First-principles data

hexagonal gallium nitride, calcium at the gallium position, lowest formation energy configuration for each q | r2SCAN (remark: not checked against measurements) | lowest of the three principal elastic dipole components, charge -1, Fermi level pinned to the VBM (positive = lattice dilation): 13.0 eV | middle eigenvalue of the elastic dipole tensor, charge state -1, E<sub>F</sub> at the valence band maximum (positive for lattice expansion): 13.7 eV | most positive principal value of the elastic dipole tensor for charge state -1, Fermi level pinned at the VBM (positive for an expansive defect): 13.7 eV